First-principles data

Crystal; Space group; System; Functional; Remark; Result
RuAl (CsCl prototype) with Ru replaced by Si at the Σ5 [001](210) STGB; -; solute coverage of 0.84 nm⁻²; PBEsol + Landauer transport; "the same calculation in r2SCAN missed its lab check on pure metals' clean boundaries; may not be converged"; "segregation-induced change in GB specific resistance 0.51 fΩ m²; area-specific resistance 2.21 fΩ m²; average reflection probability R 74.7 %; Landauer conductance per unit area 0.3386 ×10¹⁵ S/m²"
clean Si(001)-(2×1); -; "reaction Sn (second layer) + Si (top layer) → Sn (top layer) + Si (second layer) (direct exchange between the top two layers; the two bonded atoms swap places directly, with no adatom or vacancy to help), lateral cell area of 2.36 nm²"; transition-state theory on r2SCAN+rVV10; "not checked against measurements; a bare dimer is flat rather than buckled in some state"; "common logarithm of the reaction rate constant over the barrier (s⁻¹) at T = 400 °C 5.0; common logarithm of the reaction rate constant over the barrier (s⁻¹) at T = 600 °C 7.0; common logarithm of the reaction rate constant over the barrier (s⁻¹) at T = 800 °C 8.2; common logarithm of the reaction rate constant over the barrier (s⁻¹) at T = 1000 °C 9.0"
amorphous 3:1:2 indium-gallium-zinc oxide; -; "O vacancy (charge +1; the missing O was bonded to 1 In, 1 Ga and 2 Zn; nearest metals Ga at 2.0 Å, Zn at 2.1 Å, Zn at 2.3 Å, In at 2.6 Å and Ga at 3.3 Å)"; HSE06 on r2SCAN geometries; "not checked against measurements; a learned potential made the glass; this form is never the stable one in HSE06"; "rms width of the whole ESR spectrum from In, Ga and H hyperfine coupling 23.8 mT; rms EPR linewidth ΔB_rms (whole pattern, In, Ga and H hyperfine structure, top-contributing nucleus left out) 9.7 mT; spin delocalization (participation ratio, fraction of the ~170-atom cell) 0.064"
ZnInGaO4; R3m; Au on In's site, ordered model, charge +2, no free-carrier scattering, 1e20 defects/cm³, averaged over directions; PBEsol (partly with r2SCAN force constants) + T-matrix and Boltzmann transport; "the same calculation in r2SCAN missed its lab check on dopants that give free carriers; the defect's scattering is probably a little low; the change in the bonds probably reaches beyond the atoms calculated; the real, disordered material conducts heat much less well"; "k_L (T = 200 K) 31.5 W/(m K); k_L (T = 400 K) 14.2 W/(m K); k_L (T = 600 K) 9.20 W/(m K)"